Calculated properties

Compound & Space group & Method & Lowest optical phonon at the zone centre (negative if imaginary) [cm⁻¹] \\
\hline
Na2TaNbO6 & R3 & DFT-PBE & 64.23 \\